DFT results

SnMgCa3 (Cmcm) was studied in r2SCAN, where its interband ε2 (0.5 eV) equals 19, its interband ε2 (0.75 eV) equals 11, its interband ε2 (1 eV) equals 18, its interband ε2 (1.25 eV) equals 30, its interband ε2 (1.5 eV) equals 23 and its interband ε2 (2 eV) equals 16.